Simulation summary

PBEsol gives perovskite BaTiO3 with 1 Ca substituting for Ti and 1 O vacancy per 8 formula units (lowest-energy config. found, stress = 0, SG P1, pseudocubic a ≤ b ≤ c, single domain, 0 K, const. strain) (remark: the same calculation in r2SCAN+rVV10 missed its lab check; a very soft mode makes the permittivity uncertain along one axis; functionals give different space groups; the cell is polar, so this may be a frozen ferroelectric's response) a mean static permittivity of 88.0 and a static permittivity along a of 216.
RPBE//rev-vdW-DF2 gives the reaction H2* → 2 H* on Mo(110) precovered with 1.7 PhMe per nm² (1.75 nm² cell) (remark: not checked against measurements; the search may have missed a lower arrangement of the layer) a reaction energy (each species adsorbed separately) of -1.18 eV.
DD-PBE0 on r²SCAN geometries predicts that ruthenium interstitial in amorphous GeSe (q = +4 e, Fermi level in mid-gap, arithmetic mean over the global-minimum sites of the cells) (remark: not checked against measurements; a learned potential made the glass; charge or spin leaves the guest in some cells) has a solution energy (against a free Ru atom) of -4.94 eV.
HSE06-D3//r²SCAN+rVV10 gives GaEt3 adsorbed on bare Cu2O(111) (coverage 0.81 per nm², reacted: split into GaC4H10 (on O) and CuC2H5O (with CuO from the surface, unbound), 1 Ga-C bond opened) (remark: not checked against measurements; other products may be lower) a reactive adsorption energy from the gas (negative if exothermic) of -3.03 eV.
r2SCAN predicts that Pt replacing Al in Al7BN8 in Cm (ordered alloy, Wyckoff position 4b, coordinated by 4 N at an average distance of 1.90 Å) (remark: the spin is unsure) has a unpaired electrons (charge +2) of 1, a unpaired electrons (charge +1) of 0.0, a unpaired electrons (charge 0) of 1, a unpaired electrons (charge -1) of 0.0, a unpaired electrons (charge -2) of 1 and a unpaired electrons (charge -3) of 0.0.
r²SCAN ΔSCF on r²SCAN+rVV10 geometries gives a surface Hf atom (bonded to 6 O, and to F of the adsorbate; 1.1 Å below the adsorbate-free surface's top heavy atom) beside reacted BF3 (split into BF2 (on Hf and O) and F (on Hf)) on clean (001) face of HfO2 in the monoclinic phase (coverage = 0.95/nm2) (remark: its lab check passed, but had no case like this; the surface is metastable, as it has a lower form; other products may be lower; less sure for a transition metal in a compound) a core-level Hf 4f7/2 binding-energy shift (relative to the substrate's own line) of 0.02 eV, an initial-state part of the Hf 4f7/2 shift (relative to the substrate's own line) of -0.17 eV and a final-state (screening) part of the Hf 4f7/2 shift (relative to the substrate's own line) of 0.19 eV.
TASK predicts that an O vacancy near the interface of amorphous ZrO2 on amorphous SiO2 (1.2 Å into the amorphous ZrO2 from interface 1) (remark: one site in one model; a metastable level in HSE06; the same calculation in HSE06 missed its lab check) has a transition level above valence band of amorphous ZrO2 (+1/0) of 3.37 eV.
r²SCAN ΔSCF on r²SCAN+rVV10 geometries gives an O atom (in HO3; bonded to H and O) of reacted O3 (turned into HO3 (with H from the slab, on Ge)) on H-terminated Ge(100)-(2×1) (one H per dimer atom) (coverage = 0.78/nm2) (remark: not checked against measurements; other products may be lower; less sure, as electrons probably drifted into a level that the hole pulls down) a core-level O 1s binding-energy shift (relative to O bonded to O in gaseous O3) of -4.10 eV and a final-state (screening) part of the O 1s shift (relative to O bonded to O in gaseous O3) of -2.52 eV.